r²SCAN+rVV10 run on BaYPdSe3 (space group P2_1/m) finished: reflectivity (450 nm) = 27 %, reflectivity (550 nm) = 23 %, reflectivity (633 nm) = 25 %, reflectivity (650 nm) = 24 %
r2SCAN run on Cu3VSe4 (space group P-43m) finished: minimum V–Se interatomic distance = 2.35 Å, minimum Cu–Se interatomic distance = 2.39 Å